Computed values

When AlZn3ScO6 (R3m) is calculated with HSE06 hybrid DFT, the calculated min. direct gap is 3.876 eV.
We ran r2SCAN meta-GGA on Cd3PbTe4 (R3m) (on the lattice of PbZn3Te4) and found that its calculated min. direct gap is 1.647 eV.
We ran DFT-LDA on CdI2-type nickel(IV) oxide (-3% uniaxial strain along [0001]) and found that its calculated min. direct gap is 1.077 eV.
We ran DD-r²SCANH on Sc2NaSbO6 (R3) and found that its calculated min. direct gap is 6.247 eV.
We ran HSE06 hybrid DFT on AlBNP (C2/m) (at 15 GPa) and found that its calculated min. direct gap is 2.292 eV and its directional harmonic mean hole mass ⟨1/mh*⟩⁻¹ is 0.499 m₀.
When C10H10F6ClN2P (C2/m) is calculated with HSE06+D3, the calculated min. direct gap is 5.487 eV.
When Hf2Zr3S7Se3 (P3m1) (on the lattice of Zr3Pt2S7Se3) is calculated with r²SCAN+D3(BJ), the calculated min. direct gap is 0.938 eV.
We ran DFT-LDA on VTaO5 (Pmc2_1) (+3% biaxial strain in the (001) plane) and found that its calculated min. direct gap is 1.651 eV.
We ran GW (G0W0 from r²SCAN) on sulphur (P3_221) (+4.5% biaxial strain in the (11-20) plane) and found that its calculated min. direct gap is 3.748 eV.
When Pt8SeS7 (P1) (+1.6% uniaxial strain along [010], other dimensions held) is calculated with Hartree-Fock, the calculated min. direct gap is 9.326 eV.
We ran HSE06 hybrid DFT on K2SeCl4I2 (I4/mmm) and found that its calculated min. direct gap is 2.514 eV.
We ran r²SCAN+D4 on 27H-SiC (P3m1) (+0.5% uniaxial strain along [11-20]) and found that its calculated min. direct gap is 3.484 eV. In experiments on unstrained SiC (3C, F-43m), the smallest direct gap is 5.8 eV (X5v-X1c critical point transition, assigned with band calculation, reflectivity).